{"compound": "ZrGeTe₄", "space_group": "Cmc2₁, No. 36", "system": "neutral Ge-on-Zr antisite defect, 36-atom cell", "method": "DFT (r2SCAN)", "mean outward shift of the defect site's first shell of neighbours [Å]": 0.006, "largest shift of a host atom [Å]": 0.542}
{"compound": "FeCo₂Ni", "space_group": "P3m1, No. 156", "system": "neutral Ni vacancy, 36-atom cell, from the pure elements", "method": "PET-OMat-S (machine-learned potential)", "formation energy [eV]": 1.79}